Simulation summary

compound	symmetry	system	method	remark	result
cubic BN	-	C replacing B, charge 0, spin 1/2, about C3v symmetry, nucleus: B with 4 N at 1.55 to 1.56 Å, 2.35 Å from the atom with the most spin, mean of 3 alike	HSE06	this charge is never the stable one; in a test radical the isotropic part was over 25% off the all-electron value	isotropic component of the boron-11 hyperfine interaction 17.9 MHz; b(¹¹B) (A∥ = a + 2b) 1.23 MHz
alpha-quartz SiO2	P3221	B on Si's site next to a vacancy of O, charge 0, spin 1/2, about C1 symmetry, nucleus: B with 3 O at 1.36 to 1.37 Å, part of the defect, 3.6 Å from the atom with the most spin	r2SCAN on HSE06 geometries	in a test radical the isotropic part was over 25% off the all-electron value	isotropic component of the boron-11 hyperfine interaction -0.53 MHz; b(¹¹B) (A∥ = a + 2b) 0.84 MHz
Al1 N1	-	complex of an Al vacancy and B replacing Al, charge 0, spin 3/2, about C1 symmetry, nucleus: B with 4 N at 1.59 to 1.67 Å, part of the defect, 1.59 Å from the atom with the most spin	r2SCAN on HSE06 geometries	in a test radical the isotropic part was over 25% off the all-electron value	isotropic component of the boron-11 hyperfine interaction -8.75 MHz; b(¹¹B) (A∥ = a + 2b) 0.83 MHz
Si	-	complex of Mn at an interstitial site and a substitutional B impurity, charge +1, spin 5/2, about C3v symmetry, nucleus: B with 4 Si at 2.09 to 2.18 Å and 1 Mn at 2.21 Å, part of the defect, 2.21 Å from the atom with the most spin	PBEsol on HSE06 geometries	-	isotropic component of the boron-11 hyperfine interaction -3.55 MHz; b(¹¹B) (A∥ = a + 2b) 0.55 MHz; nuclear quadrupole coupling constant of ¹¹B -0.69 MHz; net unpaired spin inside the atomic Voronoi polyhedron 0.100 electrons